Calculated properties

Q: What does DFT (PBEsol) give for Ge on As's site in cubic BAs (F-43m) (charge -1)?
A: The distance from Ge to B (the 4 nearest B) is 2.08 Å and the stretching force constant between Ge and B (the 4 nearest B) is 8.8 eV/Å².